Calculated properties

Q: What does PBEsol ΔSCF on r2SCAN+rVV10 geometries give for a C atom (in C4H10AlO; bonded to 3 H and C; one of 2 alike) of the adsorbed product of the step Ge-H* + AlMe2(OiPr) → Ge-AlMe(OiPr)* + CH4 on H-terminated Ge(100)-(2×1) (one H per dimer atom) (surface coverage 0.78 nm⁻²) (remark: its lab check passed, but had no case like this; the product may have lower forms)?
A: The BE(C 1s) relative to E_vac of the surface prior to adsorption (single-line experimental calibration) is 289.31 eV.

Task: estimate the PBEsol ΔSCF on r2SCAN+rVV10 geometries result for a C atom (in C2H6Al; bonded to 3 H and Al, and to Ti of the surface) of reacted AlHMe2 (split into C2H6Al (on Si and Ti) and H (on Si and Ti)) on bare (001) surface of C54-TiSi2 (surface coverage 0.64 nm⁻²) (remark: its lab check passed, but had no case like this; the thin slab distorts; the surface is metastable, as it has a lower form; other products may be lower).
Answer: C 1s BE (vs. EF, one-point calibration to experiment) 284.32 eV

Q: What does PBEsol ΔSCF on r2SCAN+rVV10 geometries give for a C atom (in C3HCoNO4; bonded to O and Co; one of 3 alike) of reacted Co(CO)3(NO) (turned into C3HCoNO4 (with H from the slab, on Si)) on Si(100)-(2×1) slab with one OH at the same end of every dimer in a row and one H at the opposite end (surface coverage 0.85 nm⁻²) (remark: its lab check passed, but had no case like this; the surface is metastable, as it has a lower form; other products may be lower; less sure, as electrons probably drifted into a level that the hole pulls down)?
A: The BE(C 1s) relative to E_vac of the surface prior to adsorption (single-line experimental calibration) is 291.32 eV.

Q: What does r2SCAN ΔSCF on r2SCAN+rVV10 geometries give for a C atom (bonded to O, and to Ti of the surface) of intact adsorbed CO on bare anatase TiO2(101) (coverage 0.86 per nm²) (remark: less sure, as electrons probably drifted into a level that the hole pulls down)?
A: The BE(C 1s) relative to E_vac of the surface prior to adsorption (single-line experimental calibration) is 294.30 eV.